{"compound": "monoclinic Mg2Ga2Al4O11", "space_group": "#12", "method": "r2SCAN", "density ρ [g/cm3]": 4.38, "decomposition energy (negative if stable) [meV atom⁻¹]": 134, "cohesion energy [eV/atom]": 5.71}
{"compound": "rhombohedral Ge2TeI2", "space_group": "#166", "system": "H interstitial (H_i)", "method": "r2SCAN+rVV10, against HSE06's band edges", "donor level below the CBM [eV]": 1.24, "energy of the defect's acceptor level (E_VBM = 0) [eV]": 0.40, "deepest defect level measured from the nearest band edge [eV]": 0.40, "formation energy of H_i⁺ at the VBM [eV]": 1.29}